Simulation summary

transition-state theory on optB88-vdW//r2SCAN+rVV10 run on pristine TiN(100), reaction RuCpEt(CO)2 → Ru(C5H5)Et(CO)* + CO* (RuCpEt(CO)2 = dicarbonyl(cyclopentadienyl)(ethyl)ruthenium) at a full inhibitor layer of acetylacetone (enol) (bound by Hacac → C5H7O2* + ½ H2; 3.4 per nm²), less one molecule per cell,, 1.78 nm² surface unit cell, gas-phase pressure of 10 Pa (remark: not checked against measurements; an unconfirmed saddle; its electronic state is in doubt; the product can fall back, so it assumes a further step that takes 1 s; with estimated vibrations) finished: base-10 logarithm of the per-site net rate in s⁻¹ at 150 °C, assuming no competing reactions = -24.4, base-10 logarithm of the per-site net rate in s⁻¹ at 250 °C, assuming no competing reactions = -22.9, base-10 logarithm of the per-site net rate in s⁻¹ at 350 °C, assuming no competing reactions = -21.8
transition-state theory on ωB97M-V//r2SCAN+rVV10 run on SiOCH model surface of methylated a-SiO2 (2.8 Si-CH3/nm², 1.4 OH/nm²), reaction O-H* + Ru(EtCp)(dmpd) → O-Ru(EtCp)* + Hdmpd (Ru(EtCp)(dmpd) = (2,4-dimethylpentadienyl)(ethylcyclopentadienyl)ruthenium) at a full inhibitor layer of butylphosphonic acid (bound by BuPO3H2 + OH* → PC4H10O3* + H2O; 0.7 per nm²), 1.45 nm² surface unit cell, gas-phase pressure of 10 Pa (remark: not checked against measurements; from a constrained structure, not a true saddle; one patch of a glass that a learned potential made; the slab may have a lower form; the top may be a constrained point on the way into the layer; with estimated vibrations) finished: base-10 logarithm of the per-site net rate in s⁻¹ at 150 °C, assuming no competing reactions = -16.5, base-10 logarithm of the per-site net rate in s⁻¹ at 250 °C, assuming no competing reactions = -13.6, base-10 logarithm of the per-site net rate in s⁻¹ at 350 °C, assuming no competing reactions = -11.6
transition-state theory on r2SCAN+rVV10 run on disordered RuO2 adlayer on Ru(0001) with surface OH coverage of 3.8 per nm² (model of native RuOx on Ru), reaction [C4H10O3P]H* + Ru(EtCp)2 → [C4H10O3P]Ru(EtCp)* + EtCpH (Ru(EtCp)2 = bis(ethylcyclopentadienyl)ruthenium) at a full inhibitor layer of butylphosphonic acid (bound by BuPO3H2 + OH* → PC4H10O3* + H2O; 3.8 per nm²), 1.57 nm² surface unit cell, gas-phase pressure of 10 Pa (remark: not checked against measurements; a spectator ligand has slipped on or left its metal; from a constrained structure, not a true saddle; one patch of a glass that a learned potential made; with estimated vibrations) finished: base-10 logarithm of the per-site net rate in s⁻¹ at 150 °C, assuming no competing reactions = -23.1, base-10 logarithm of the per-site net rate in s⁻¹ at 250 °C, assuming no competing reactions = -18.8, base-10 logarithm of the per-site net rate in s⁻¹ at 350 °C, assuming no competing reactions = -15.9
transition-state theory on r2SCAN+rVV10 run on a-Al2O3 slab with 7.2 surface OH per nm², reaction O-H* + InMe3 → O-InMe2* + CH4 (InMe3 = trimethylindium) at a full inhibitor layer of (dimethylamino)trimethylsilane (bound by SiMe3(NMe2) + H* → SiC3H9* + C2H7N; 2.7 per nm²), less one molecule per cell,, 1.11 nm² surface unit cell, gas-phase pressure of 10 Pa (remark: not checked against measurements; one patch of a glass that a learned potential made; the slab has a lower form; with estimated vibrations) finished: base-10 logarithm of the per-site net rate in s⁻¹ at 150 °C, assuming no competing reactions = 3.2, base-10 logarithm of the per-site net rate in s⁻¹ at 250 °C, assuming no competing reactions = 2.2, base-10 logarithm of the per-site net rate in s⁻¹ at 350 °C, assuming no competing reactions = 1.5
transition-state theory on r2SCAN+rVV10 run on amorphous MoO3 with 4.1 OH per nm² (a model of molybdenum's native oxide), carrying the product of O-H* + Mo(NMe2)4 → O-Mo(NMe2)3* + HNMe2, reaction Mo(NMe2)3* + H2 → MoH(NMe2)2* + HNMe2, 1.46 nm² surface unit cell, gas-phase pressure of 10 Pa (remark: not checked against measurements; a spin crossing wasn't calculated; a structure isn't fully relaxed; includes a rearrangement of the surface; its electronic state is in doubt; one patch of a glass that a learned potential made; the precursor's own reaction is doubtful) finished: base-10 logarithm of the per-site net rate in s⁻¹ at 150 °C, assuming no competing reactions = -9.8, base-10 logarithm of the per-site net rate in s⁻¹ at 250 °C, assuming no competing reactions = -7.5, base-10 logarithm of the per-site net rate in s⁻¹ at 350 °C, assuming no competing reactions = -6.0, base-10 logarithm of the per-site net rate in s⁻¹ at 450 °C, assuming no competing reactions = -4.9
transition-state theory on optB88-vdW//r2SCAN+rVV10 run on bare W(110) slab, reaction MoO2Br2 → MoO2Br* + Br* at a full inhibitor layer of (dimethylamino)trimethylsilane (bound by SiMe3(NMe2) → SiC5H14N* + ½ H2; 2.0 per nm²), 1.48 nm² surface unit cell, gas-phase pressure of 10 Pa (remark: not checked against measurements; a higher saddle may lie on the way; the product can fall back, so it assumes a further step that takes 1 s; with estimated vibrations) finished: base-10 logarithm of the per-site net rate in s⁻¹ at 250 °C, assuming no competing reactions = -2.3, base-10 logarithm of the per-site net rate in s⁻¹ at 400 °C, assuming no competing reactions = -1.6, base-10 logarithm of the per-site net rate in s⁻¹ at 550 °C, assuming no competing reactions = -1.1
transition-state theory on ωB97M-V//r2SCAN+rVV10 run on a-HfO2 slab with 6.7 surface OH per nm², reaction HfCl4 → HfCl3* + Cl* at a full inhibitor layer of methanethiol (bound by MeSH + OH* → CH3S* + H2O; 3.3 per nm²), less one molecule per cell,, 1.19 nm² surface unit cell, gas-phase pressure of 10 Pa (remark: not checked against measurements; one patch of a glass that a learned potential made; the product can fall back, so it assumes a further step that takes 1 s; with estimated vibrations) finished: base-10 logarithm of the per-site net rate in s⁻¹ at 150 °C, assuming no competing reactions = -0.4, base-10 logarithm of the per-site net rate in s⁻¹ at 250 °C, assuming no competing reactions = -0.2, base-10 logarithm of the per-site net rate in s⁻¹ at 350 °C, assuming no competing reactions = -0.2
transition-state theory on optB88-vdW//r2SCAN+rVV10 run on bare Ru(0001) slab, reaction [C3H4F3S]* + HfCl4 → Cl* + [C3H4F3S]HfCl3 at a full inhibitor layer of CF3C2H4SH (bound by CF3C2H4SH → C3H4SF3* + ½ H2; 5.7 per nm²), 1.57 nm² surface unit cell, gas-phase pressure of 10 Pa (remark: not checked against measurements; an inhibitor lifts off the surface, over an unknown barrier; from a constrained structure, not a true saddle; includes a rearrangement of the surface; the top may be a constrained point on the way into the layer; with estimated vibrations) finished: base-10 logarithm of the per-site net rate in s⁻¹ at 150 °C, assuming no competing reactions = -25.2, base-10 logarithm of the per-site net rate in s⁻¹ at 250 °C, assuming no competing reactions = -20.4, base-10 logarithm of the per-site net rate in s⁻¹ at 350 °C, assuming no competing reactions = -17.2
transition-state theory on ωB97M-V//r2SCAN+rVV10 run on amorphous Si3N4 with 4.3 NH2 and 4.3 NH per nm², carrying the product of N-H* + Ru(EtCp)(NC4H4) → N-Ru(EtCp)* + pyrrole, reaction Ru(EtCp)* + H2 → RuH(EtCp)* + H* (with that H on an atom that held the fragment), 1.16 nm² surface unit cell, gas-phase pressure of 10 Pa (remark: not checked against measurements; a higher saddle may lie on the way; a lower path may exist; its edge-sharing tetrahedra may be unusually reactive; one patch of a glass that a learned potential made; the precursor's own reaction is doubtful; the product can fall back, so it assumes a further step that takes 1 s; the slab has a lower form) finished: base-10 logarithm of the per-site net rate in s⁻¹ at 150 °C, assuming no competing reactions = -8.3, base-10 logarithm of the per-site net rate in s⁻¹ at 250 °C, assuming no competing reactions = -8.8, base-10 logarithm of the per-site net rate in s⁻¹ at 350 °C, assuming no competing reactions = -9.1, base-10 logarithm of the per-site net rate in s⁻¹ at 450 °C, assuming no competing reactions = -9.4
transition-state theory on optB88-vdW//r2SCAN+rVV10 run on bare Pt(111) slab, reaction C2H3O2* + H2 → AcOH + H* at a full inhibitor layer of acetic acid (bound by AcOH → C2H3O2* + ½ H2; 7.2 per nm²), 1.67 nm² surface unit cell, gas-phase pressure of 10 Pa (remark: r2SCAN+rVV10 missed its lab check on layers' densities and losses; a bond of the adsorbed molecule is much longer than in the gas) finished: base-10 logarithm of the per-site net rate in s⁻¹ at 150 °C, assuming no competing reactions = -0.9, base-10 logarithm of the per-site net rate in s⁻¹ at 250 °C, assuming no competing reactions = -0.2, base-10 logarithm of the per-site net rate in s⁻¹ at 350 °C, assuming no competing reactions = 0.3, base-10 logarithm of the per-site net rate in s⁻¹ at 450 °C, assuming no competing reactions = 0.7
transition-state theory on r2SCAN+rVV10 run on bare Cu(111) slab, reaction Co(CO)3(NO) → Co(CO)2(NO)* + CO* at a full inhibitor layer of butanethiol (bound by BuSH → C4H9S* + ½ H2; 6.1 per nm²), less one molecule per cell,, 1.48 nm² surface unit cell, gas-phase pressure of 10 Pa (remark: not checked against measurements; from a constrained structure, not a true saddle; the inhibitors move aside, over an unknown barrier; the product can fall back, so it assumes a further step that takes 1 s; the top may be a constrained point on the way into the layer; with estimated vibrations) finished: base-10 logarithm of the per-site net rate in s⁻¹ at 150 °C, assuming no competing reactions = -17.7, base-10 logarithm of the per-site net rate in s⁻¹ at 250 °C, assuming no competing reactions = -16.8, base-10 logarithm of the per-site net rate in s⁻¹ at 350 °C, assuming no competing reactions = -16.2
transition-state theory on r2SCAN+rVV10 run on hydroxylated rutile SnO2(110), with 4.7 terminal OH and 4.7 bridging OH per nm², reaction O-H* + MoCl5 → O-MoCl4* + HCl at a full inhibitor layer of (dimethylamino)trimethylsilane (bound by SiMe3(NMe2) + H* → SiC3H9* + C2H7N; 2.3 per nm²), 1.29 nm² cell, gas at 10 Pa (remark: not checked against measurements; a higher saddle may lie on the way; from a constrained structure, not a true saddle; sensitive to the slab's thickness; with estimated vibrations) finished: base-10 logarithm of the per-site net rate in s⁻¹ at 250 °C, assuming no competing reactions = -14.7, base-10 logarithm of the per-site net rate in s⁻¹ at 400 °C, assuming no competing reactions = -11.6, base-10 logarithm of the per-site net rate in s⁻¹ at 550 °C, assuming no competing reactions = -9.5